Computed values

DFT (r2SCAN) predicts that MoPt2 (Cmcm) has an avg. Bader charge (Mo) of 1.10 e and an avg. Bader charge (Pt) of -0.55 e.

r2SCAN+rVV10 predicts that Ba2RhAs (Amm2) has an avg. Bader charge (Ba) of 1.14 e, an avg. Bader charge (Rh) of -1.04 e and an avg. Bader charge (As) of -1.24 e.

DFT (r2SCAN) gives La3Pd3Zn8 (Immm) an avg. Bader charge (La) of 1.45 e, an avg. Bader charge (Pd) of -0.81 e and an avg. Bader charge (Zn) of -0.24 e.

DFT (r2SCAN) predicts that Pr4Mg7Ge6 (C2/m) has an avg. Bader charge (Pr) of 1.37 e, an avg. Bader charge (Mg) of 1.48 e and an avg. Bader charge (Ge) of -2.64 e.

r2SCAN+rVV10 predicts that C10H16N6S (P-1) has an avg. Bader charge (C) of 0.43 e, an avg. Bader charge (H) of 0.10 e, an avg. Bader charge (N) of -0.97 e and an avg. Bader charge (S) of -0.10 e.

r2SCAN+U predicts that CoMnCr2O6 (R3) has an avg. Bader charge (Co) of 1.42 e, an avg. Bader charge (Mn) of 1.97 e, an avg. Bader charge (Cr) of 1.89 e and an avg. Bader charge (O) of -1.19 e.

DFT (r2SCAN) predicts that Ti3TaNi2 (P4/mmm) has an avg. Bader charge (Ti) of 1.20 e, an avg. Bader charge (Ta) of -0.91 e and an avg. Bader charge (Ni) of -1.34 e.

r2SCAN+rVV10 predicts that Ba2Te3 (P-1) has an avg. Bader charge (Ba) of 1.41 e and an avg. Bader charge (Te) of -0.94 e.

r2SCAN+rVV10 predicts that CeBr2F (R3m) has an avg. Bader charge (Ce) of 2.13 e, an avg. Bader charge (Br) of -0.66 e and an avg. Bader charge (F) of -0.81 e.

r2SCAN+rVV10 gives AuZrF6 (P-1) an avg. Bader charge (Au) of 1.31 e, an avg. Bader charge (Zr) of 2.88 e and an avg. Bader charge (F) of -0.70 e.

DFT (r2SCAN) gives BaAg5 (P6/mmm) an avg. Bader charge (Ba) of 1.30 e and an avg. Bader charge (Ag) of -0.26 e.

r2SCAN+rVV10 gives AgAuTe2S2 (P2/c) an avg. Bader charge (Ag) of 0.30 e, an avg. Bader charge (Au) of 0.03 e, an avg. Bader charge (Te) of 0.34 e and an avg. Bader charge (S) of -0.51 e.

DFT (r2SCAN) predicts that MnGeOS (Pbca) has an avg. Bader charge (Mn) of 1.22 e, an avg. Bader charge (Ge) of 1.16 e, an avg. Bader charge (O) of -1.29 e and an avg. Bader charge (S) of -1.10 e.

DFT (r2SCAN) gives CuNiFe2Cr8S16 (R3m) an avg. Bader charge (Cu) of 0.61 e, an avg. Bader charge (Ni) of 0.70 e, an avg. Bader charge (Fe) of 1.21 e, an avg. Bader charge (Cr) of 1.40 e and an avg. Bader charge (S) of -0.93 e.

r2SCAN+rVV10 gives C40H26K2O8 (C2/c) an avg. Bader charge (K) of 0.90 e, an avg. Bader charge (H) of 0.11 e, an avg. Bader charge (C) of 0.14 e and an avg. Bader charge (O) of -1.27 e.

r2SCAN+rVV10 predicts that C22H18Cl2N2Pd (P-1) has an avg. Bader charge (N) of -1.26 e, an avg. Bader charge (H) of 0.07 e, an avg. Bader charge (Pd) of 0.75 e, an avg. Bader charge (C) of 0.07 e and an avg. Bader charge (Cl) of -0.57 e.

DFT (r2SCAN) gives Ca2Ir3PdSn4 (P-4m2) an avg. Bader charge (Ca) of 1.47 e, an avg. Bader charge (Ir) of -1.42 e, an avg. Bader charge (Pd) of -0.62 e and an avg. Bader charge (Sn) of 0.49 e.

DFT (r2SCAN) gives CeBeSc2N4 (Cmcm) an avg. Bader charge (Ce) of 2.03 e, an avg. Bader charge (Be) of 1.69 e, an avg. Bader charge (Sc) of 1.89 e and an avg. Bader charge (N) of -1.88 e.

r2SCAN+U+rVV10 predicts that MoP5O15 (P21/m) has an avg. Bader charge (Mo) of 2.52 e, an avg. Bader charge (P) of 3.87 e and an avg. Bader charge (O) of -1.46 e.

r2SCAN+rVV10 gives YScBiTe (R3m) an avg. Bader charge (Y) of 1.55 e, an avg. Bader charge (Sc) of 1.57 e, an avg. Bader charge (Bi) of -1.68 e and an avg. Bader charge (Te) of -1.44 e.

DFT (r2SCAN) gives LaAs2 (Cc) an avg. Bader charge (La) of 1.66 e and an avg. Bader charge (As) of -0.83 e.

DFT (r2SCAN) predicts that Fe4Ir (I4/m) has an avg. Bader charge (Fe) of 0.26 e and an avg. Bader charge (Ir) of -1.05 e.

DFT (r2SCAN) gives RhPtCuZn (F-43m) an avg. Bader charge (Rh) of -0.22 e, an avg. Bader charge (Pt) of -0.68 e, an avg. Bader charge (Cu) of 0.31 e and an avg. Bader charge (Zn) of 0.59 e.

DFT (r2SCAN) gives Al2SiO5 (Pm) an avg. Bader charge (Al) of 2.59 e, an avg. Bader charge (Si) of 3.33 e and an avg. Bader charge (O) of -1.70 e.